First-principles data

formula, space group, theory, calculated widest gap near the Fermi level [eV], calculated gap between filled and empty levels [eV]
Hg3Zn3Se2Te4, Pmm2, HSE06, 0.627, 0.627